Simulation summary

Calculations on In_Ga⁰ (next to 1 Ga and 3 Se) in triclinic Ga₂In₂Se₃Te in P1, No. 1 (32-atom supercell, +1% in-plane biaxial strain, (100)-oriented in the ordered crystal's frame, pure-element reservoirs) with rev-vdW-DF2 (remark: doubtful: it includes the strain energy of another functional's geometry) yield a formation energy of 0.04 eV.
Calculations on B_As⁰ in wurtzite BAs (arsenic-rich, 36 atoms/cell) with GGA-PBE yield a formation energy of 2.37 eV.
Calculations on Hᵢ⁰ in tetragonal W₂B in I4/mcm, No. 140 (tungsten-rich, 24 atoms/cell) with GGA-PBEsol yield a formation energy of 0.62 eV.
Calculations on v_Si⁰ in hexagonal V₅Si₃ (vanadium-rich, 32 atoms/cell) with PET-OMat-S (machine-learned potential) yield a formation energy of 2.13 eV.
Calculations on Fᵢ⁰ in trigonal Ge₇Si in P3m1, No. 156 (silicon-rich, 32 atoms/cell) with PET-MAD-S 1.6 (machine-learned potential) yield a formation energy of -2.20 eV.
With DFT-LDA, we obtain for V_Sb⁰ (next to 2 Cd, 6 Na and 1 Sr) in orthorhombic CdSrNa₂Sb₂ in Pmc2₁, No. 26 (24-atom cell, chemical potentials of the pure elements) (remark: doubtful: it includes the strain energy of another functional's geometry) a formation energy of 2.34 eV.
With revPBE+D3(BJ), we obtain for a neutral Bi interstitial in Bi2O2S in P-3m1 (30-atom cell, from the pure elements) (remark: doubtful: it includes the strain energy of another functional's geometry) a formation energy of 4.17 eV.
With DFT-LDA, we obtain for v_V⁰ (next to 6 S) in trigonal V₂S₂SeTe in P3m1, No. 156 (36-atom cell, chemical potentials of the pure elements) (remark: doubtful: it includes the strain energy of another functional's geometry) a formation energy of 4.86 eV.